Calculated properties

| Formula | Functional | Remark | Result |
|---|---|---|---|
| one Cu atom on free-standing monolayer graphene with a pore from four removed atoms (one C and its three nearest neighbours) edged by 6 atoms each bearing one H | rev-vdW-DF2 on r2SCAN+rVV10 geometries | not checked against measurements | barrier to cross the sheet from its landing position 0.99 eV |
| single Cu atom on S-deficient freestanding monolayer 1H-WS2, two neighbouring S atoms removed from the top surface | HSE06+rVV10 on r2SCAN+rVV10 geometries | not checked against measurements | activation energy for passing through the sheet from above, starting from the landing site 4.54 eV; crossing barrier from the lower face to the upper face, with the landed adatom as initial state 3.34 eV |
| one Ni atom on defect-free freestanding single-layer 1H-MoSe2 | r2SCAN+rVV10 | not checked against measurements | barrier to cross the sheet from its landing position 1.43 eV |
| Cs adatom on free-standing graphene with a H-passivated six-atom pore (one ring missing), one H on each of the 6 rim atoms | RPBE on r2SCAN+rVV10 geometries | not checked against measurements | barrier to cross the sheet from its landing position 3.21 eV |
| single Se atom on a pristine freestanding hexagonal SiO2 bilayer | r2SCAN+rVV10 | r2SCAN+rVV10 missed the one such barrier measured; the atom probably desorbs more easily than it passes | Ea for sheet penetration from the landing site 1.00 eV |
| Ag single atom on suspended monolayer h-BN containing a four-atom vacancy cluster (N + 3 nearest neighbours) | RPBE on r2SCAN+rVV10 geometries | not checked against measurements; leaving the opening costs more | barrier to cross the sheet from its landing position 0.05 eV |
| one Pd adatom on free-standing monolayer 1H-MoS2 with three vacant S columns around one ring | rev-vdW-DF2 on r2SCAN+rVV10 geometries | not checked against measurements; assumes that the spin changes freely; leaving the opening costs more | barrier to cross the sheet from its landing position 1.65 eV |
| one Co atom on free-standing pristine monolayer 1H-MoTe2 | HSE06+rVV10 on r2SCAN+rVV10 geometries | not checked against measurements; a trap on the path costs more to leave | barrier to cross the sheet from its landing position 1.29 eV |
| one Na atom on free-standing pristine monolayer InSe | RPBE on r2SCAN+rVV10 geometries | not checked against measurements | barrier to cross the sheet from its landing position 2.43 eV |
| isolated W atom on suspended defect-free graphene, strained 4% biaxially in tension | RPBE on r2SCAN+rVV10 geometries | not checked against measurements; assumes that the spin changes freely | barrier to cross the sheet from its landing position 3.78 eV |
| one Co atom on free-standing monolayer h-BN with a four-atom hole (one N and its three neighbours) whose 6 rim atoms each carry one H | rev-vdW-DF2 on r2SCAN+rVV10 geometries | not checked against measurements | barrier to cross the sheet from its landing position 0.67 eV |
| single Zr atom on freestanding 1T-SnS2 monolayer with one S vacancy in the top S layer | rev-vdW-DF2 on r2SCAN+rVV10 geometries | not checked against measurements; may not be converged; a trap on the path costs more to leave; from below, a trap on the path costs more to leave; the highest hop lies on one face, not in the crossing | activation energy for passing through the sheet from above, starting from the landing site 0.48 eV; crossing barrier from the lower face to the upper face, with the landed adatom as initial state 1.32 eV |
| one K atom on suspended single-layer 1T-ZrS2 with a closest-spaced pair of V_S, one per face | RPBE on r2SCAN+rVV10 geometries | not checked against measurements; the empty opening is metastable | barrier to cross the sheet from its landing position 2.10 eV; energy barrier for passing through the monolayer from its lowest-energy site 2.58 eV |
| single Bi atom on freestanding pristine monolayer PtSe2 in the 1T phase | RPBE on r2SCAN+rVV10 geometries | not checked against measurements | barrier to cross the sheet from its landing position 2.42 eV |
| one Ni atom on free-standing pristine monolayer 1H-WSe2, at 2% biaxial tension | HSE06+rVV10 on r2SCAN+rVV10 geometries | not checked against measurements | barrier to cross the sheet from its landing position 1.07 eV |
| one Pt atom on suspended single-layer 1T-HfS2 with a closest-spaced pair of V_S, one per face | rev-vdW-DF2 on r2SCAN+rVV10 geometries | not checked against measurements; leaving the opening costs more | barrier to cross the sheet from its landing position 1.41 eV |
| one Bi atom on defect-free freestanding single-layer 1H-WSe2 | rev-vdW-DF2 on r2SCAN+rVV10 geometries | not checked against measurements; assumes that the spin changes freely | barrier to cross the sheet from its landing position 6.29 eV |
| one V atom on defect-free freestanding single-layer 1H-NbS2 | r2SCAN+rVV10 on rev-vdW-DF2 geometries | not checked against measurements; noisy, as this method makes the sheet falsely magnetic | barrier to cross the sheet from its landing position 3.00 eV |
| Ti adatom on a free-standing graphene monolayer with one missing C atom | r2SCAN+rVV10 | not checked against measurements; leaving the opening costs more | barrier to cross the sheet from its landing position 3.78 eV |
| one Mo atom on suspended single-layer 1T-TiS2 with a closest-spaced pair of V_S, one per face | HSE06+rVV10 on r2SCAN+rVV10 geometries | not checked against measurements; the empty opening is metastable; a trap on the path costs more to leave; assumes that the spin changes freely | barrier to cross the sheet from its landing position 0.84 eV |
| Al (single atom) / free-standing 1L h-BN with one V_N | rev-vdW-DF2 on r2SCAN+rVV10 geometries | not checked against measurements | activation energy for passing through the sheet from above, starting from the landing site 2.64 eV; crossing barrier from the lower face to the upper face, with the landed adatom as initial state 2.64 eV |
| one Nb atom on free-standing monolayer h-BN with an isolated B vacancy, rim-substituted by 3 O atoms | RPBE on r2SCAN+rVV10 geometries | not checked against measurements; a trap on the path costs more to leave; assumes that the spin changes freely | barrier to cross the sheet from its landing position 0.88 eV |
| one Al atom on free-standing pristine monolayer 1H-MoS2, at 4% biaxial tension | RPBE on r2SCAN+rVV10 geometries | not checked against measurements | barrier to cross the sheet from its landing position 2.38 eV |
| single Cu atom on freestanding pristine monolayer HfSe2 in the 1T phase | rev-vdW-DF2 on r2SCAN+rVV10 geometries | not checked against measurements; may not be converged | barrier to cross the sheet from its landing position 1.80 eV |
| single Ag atom on freestanding 1H-WS2 monolayer with two adjacent S column vacancies (four S atoms missing) | r2SCAN+rVV10 | not checked against measurements | barrier to cross the sheet from its landing position 3.36 eV |
| one Co atom on free-standing graphene with a six-atom hole (one ring) whose 6 rim atoms each carry one F | HSE06+rVV10 on r2SCAN+rVV10 geometries | not checked against measurements; a trap on the path costs more to leave | barrier to cross the sheet from its landing position 0.74 eV |
| one Pd atom on free-standing graphene with a divacancy | HSE06+rVV10 on r2SCAN+rVV10 geometries | not checked against measurements; leaving the opening costs more | barrier to cross the sheet from its landing position 0.07 eV |
| one Sr atom on free-standing graphene with a 555-777 divacancy | RPBE on r2SCAN+rVV10 geometries | not checked against measurements | barrier to cross the sheet from its landing position 9.41 eV |
| one W atom on free-standing monolayer 1H-WS2 with a vacancy of one W and three of its S neighbours (cut from the upper face) | rev-vdW-DF2 on r2SCAN+rVV10 geometries | not checked against measurements; the top is a crossing of two electronic states; assumes that the spin changes freely; leaving the opening costs more; this method shows no barrier at that structure | activation energy for passing through the sheet from above, starting from the landing site -0.11 eV |
| one palladium atom on free-standing monolayer 1H-WSe2 with oxygen in place of one selenium of the upper face | RPBE on r2SCAN+rVV10 geometries | not checked against measurements | activation energy for passing through the sheet from above, starting from the landing site 3.81 eV; crossing barrier from the lower face to the upper face, with the landed adatom as initial state 4.03 eV |
| single Li atom on freestanding InSe monolayer with one Se vacancy in the top Se layer | rev-vdW-DF2 on r2SCAN+rVV10 geometries | not checked against measurements | activation energy for passing through the sheet from above, starting from the landing site 1.10 eV; crossing barrier from the lower face to the upper face, with the landed adatom as initial state 1.18 eV |
| one Co atom on suspended single-layer 1T-PtS2 with a closest-spaced pair of V_S, one per face | r2SCAN+rVV10 | not checked against measurements; the saddle is unconfirmed; the empty opening is metastable; assumes that the spin changes freely; leaving the opening costs more | barrier to cross the sheet from its landing position 0.78 eV |